CoNi5Mg2C2 (space group I4/mmm) by PBEsol => E_mix (ref. Co3MgC and Ni3MgC, both Pm-3m) 0.015 meV per atom, VRH Poisson's ratio 0.333, polycrystalline longitudinal elastic wave velocity v_l 6.643 km/s, aggregate shear-wave velocity V_S 3.321 km/s, θ_D from elastic constants 503.7 K